{"compound": "tetragonal KAgH2F4", "space_group": "I422, No. 97", "method": "HSE06", "calculated smallest direct gap [eV]": 5.174}
{"compound": "orthorhombic magnesium tin sulfide (MgSnS3)", "space_group": "Pnma, No. 62", "method": "PBEsol", "lowest optical phonon at the zone centre (negative if imaginary) [cm⁻¹]": -105.3}
{"compound": "tetragonal Fr2AsOCl5", "space_group": "I4mm, No. 107", "method": "r2SCAN+D3(BJ)", "remark": "doubtful: it includes the strain energy of another functional's geometry", "energy of formation [eV/atom]": -1.4}
{"compound": "trigonal Ag2AsGaO4", "space_group": "P-3m1, No. 164", "method": "r²SCAN", "mean electron mass [m_e]": 0.48}
{"compound": "orthorhombic Mn-Al-Sn compound MnAlSn", "space_group": "Pnma, No. 62", "system": "+1.6% biaxial strain parallel to (001)", "method": "HSE06", "longest distance from Mn to its first shell of neighbours [Å]": 3.310, "strain normal to the (001) plane [%]": -1.680}
{"compound": "cubic Zn4SSe3", "space_group": "P-43m, No. 215", "system": "at 2 GPa", "method": "Stillinger-Weber (force field)", "volume [Å³/atom]": 22}
{"compound": "tetragonal Mg-Hf-Zn compound Mg2HfZn3", "space_group": "P4/mmm, No. 123", "method": "HSE06", "remark": "doubtful: it includes the strain energy of another functional's geometry", "energy of formation [eV/atom]": -0.1}
{"compound": "triclinic Ag2HgBr2I2", "space_group": "P1, No. 1", "method": "r²SCAN", "remark": "without LO-TO splitting", "top optical phonon [cm-1]": 143}
{"compound": "Ca2MgNAs", "space_group": "P4/mmm", "method": "r²SCAN", "energy of formation [eV/atom]": -1.2}
{"compound": "hexagonal barium strontium gallium silicide (Ba3SrGa4Si4)", "space_group": "P-6m2, No. 187", "method": "GAM", "volume [Å³/atom]": 27}
{"compound": "trigonal Co-Cu-Pd compound CoCu2Pd2", "space_group": "P3m1, No. 156", "system": "at 16 GPa", "method": "r²SCAN", "remark": "without LO-TO splitting", "top optical phonon [cm-1]": 299}
{"compound": "rhombohedral barium calcium fluoride (BaCaF2)", "space_group": "R-3m, No. 166", "method": "HSE06", "remark": "doubtful: it includes the strain energy of another functional's geometry", "energy of formation [eV/atom]": -3.0}
{"compound": "ZnGa2Se2Te2", "space_group": "P1", "method": "PET-MAD-S 1.6+D3(BJ) (machine-learned potential)", "elastic Debye temperature [K]": 237.0}
{"compound": "monoclinic Na2YScSe2S2", "space_group": "P2/m, No. 10", "method": "r2SCAN+D3(BJ)", "hole mass (harmonic mean over directions) [m_e]": 0.490}
{"compound": "rhombohedral tin hafnium oxide (SnHfO3)", "space_group": "R3m, No. 160", "method": "LAK", "hole mass (harmonic mean over directions) [m_e]": 0.985}
{"compound": "PbMgZn2Se2Te2", "space_group": "Cm", "method": "PET-OMat-S (machine-learned potential)", "energy of formation [eV/atom]": -0.6}
{"compound": "monoclinic InGaAt6", "space_group": "C2, No. 5", "method": "optB88-vdW", "calculated smallest direct gap [eV]": 0.498}
{"compound": "monoclinic CdSiGeO5", "space_group": "C2/c, No. 15", "method": "LDA", "remark": "doubtful: it includes the strain energy of another functional's geometry", "energy of formation [eV/atom]": -2.2}
{"compound": "trigonal rubidium potassium sodium arsenide (RbK3Na2As2)", "space_group": "P3m1, No. 156", "system": "ε_[11-20] = -1%, uniaxial", "method": "HSE06", "volume [Å³/atom]": 33}
{"compound": "monoclinic Rh-Co-Ni compound Rh2Co3Ni", "space_group": "C2/m, No. 12", "system": "ε_[001] = +2%, uniaxial", "method": "PBEsol", "net moment [μB/atom]": 1.1}
{"compound": "orthorhombic rubidium calcium gold sulfide (RbCaAuS2)", "space_group": "Cmme, No. 67", "method": "MVS", "mean electron mass [m_e]": 0.58}
{"compound": "GeAs2Te4", "space_group": "R-3m", "method": "CAM-B3LYP", "calculated smallest direct gap [eV]": 1.861}
{"compound": "Sr3CaBi6", "space_group": "C2", "method": "r²SCAN", "density of states within about 0.4 eV of the Fermi level [states/eV per atom]": 0.394, "shear modulus (Hill average) [GPa]": 16.98, "Young's modulus (Hill average) [GPa]": 44.37, "highest zone-centre vibration of the computed cell [cm⁻¹]": 148.8, "energy of mixing from Ca2Bi3 and Sr2Bi3 in the Immm structure [meV/atom]": 4.361, "Poisson's ratio (Hill average)": 0.307}
{"compound": "orthorhombic strontium oxide (SrO3)", "space_group": "Aea2, No. 41", "system": "at 5 GPa", "method": "optPBE-vdW", "volume [Å³/atom]": 14}